1. L21 GaNi2V: DFT (r2SCAN) formation energy -0.30 eV/atom
2. Ni2Fe3Mn (space group P4mm): hybrid DFT (HSE06) magnetic moment per atom 2.48 μB per atom
3. D022 TaAl3 (space group I4/mmm): WC theoretical bandgap energy 0.00 eV; vs measured: band gap 0 eV (metallic, no gap)
4. Al6Ni3PtCo2, slab cut parallel to the (100) plane, ~12 Å slab cut parallel to {102} of the tetragonal parent structure, with Cu occupying the outermost Co sites: HSE12 theoretical bandgap energy 0.00 eV